Calculated properties

trigonal Na<sub>3</sub>ScBr<sub>6</sub> (0001) (P-31c), film 6.5 angstroms in thickness; HSE06; E<sub>vac</sub> − E<sub>CBM</sub> 2.23 eV
In6GaN7 (I-4m2), Al substituting for In (site 3 of 3), 16.7% Al; HSE06; calculated largest E<sub>g</sub> near the Fermi energy 1.158 eV; calculated ε(lowest unoccupied) − ε(highest occupied) 1.158 eV
rhombohedral CoAgCu<sub>2</sub> (11-20) (R3m), film 3.9 angstroms in thickness; HSE06; work function Φ 4.14 eV
hexagonal Mg<sub>4</sub>Zn<sub>3</sub> (0001) (P6<sub>3</sub>/m), film 9.2 angstroms in thickness; r2SCAN; work function Φ 3.89 eV
YMn2Si2 (I4/mmm), Cr substituting for Mn, 1 in 10; PBEsol; unit-cell parameter a 3.847 Å; unit cell dimension c 10.26 Å; average nearest-neighbor distance at the 4-coordinate dopant site 2.355 Å; relative change in volume per atom 0.365 %
GaScO3 (R3c); r2SCAN; Hill shear modulus 83.66 GPa; isotropic Young's modulus in the Voigt–Reuss–Hill (VRH) scheme 219.5 GPa; elastic tensor component C<sub>11</sub> 345.1 GPa; elastic tensor component C<sub>12</sub> 173.6 GPa; elastic tensor component C<sub>13</sub> 119.5 GPa; elastic tensor component C<sub>33</sub> 267.0 GPa
cubic Ca<sub>2</sub>Rh<sub>6</sub>B (Fm-3m), neutral vacancy on the Rh sublattice (VRh), simulation box of 36 atoms; r2SCAN; electronic density of states near the Fermi level (within about 0.4 eV) 0.761 states/eV per atom
tetragonal Hf<sub>2</sub>Pd<sub>9</sub>Sn (P4/mmm), Ag at the Pd position (AgPd) (site 1 of 4), substitution level 1/18; HSE06; electronic density of states near the Fermi level (within about 0.4 eV) 0.212 states/eV per atom